r2SCAN predicts that KLiZnTe2 in Cm, no. 8 has a cell volume per atom of 29.4 Å³/atom.
HSE06 predicts that Pt9Cd2In in P-3m1 has a density of states within about 0.4 eV of the Fermi energy of 0.665 states/eV per atom, a max. Γ phonon freq. (computed cell) of 189.0 cm^-1 and an enthalpy of mixing ΔH_mix from the Pm-3m end members Pt3In and Pt3Cd of 2.494 meV atom⁻¹.
LDA predicts that K2TaNb5O16 in P1, no. 1 has a calculated smallest direct gap of 2.904 eV.
r2SCAN predicts that In7P2As2Sb3 in R3m (-1.2% uniaxial strain along [0001]) (remark: without LO-TO splitting) has a highest optical phonon frequency at Γ of 311 cm^-1.
rev-vdW-DF2 gives SiBiSe3 in R-3 (remark: without LO-TO splitting) a highest optical phonon frequency at Γ of 517 cm^-1.
PBEsol predicts that LiHfIrPb in F-43m, no. 216 has a bulk modulus K of 143 GPa.
PBEsol predicts that BeNbOsGa in F-43m has a calculated smallest direct gap of 0.432 eV.
PBEsol+SOC predicts that TiAg2 in P4/nmm, no. 129 has a density of states within about 0.2 eV of the Fermi energy of 0.551 states/eV per atom.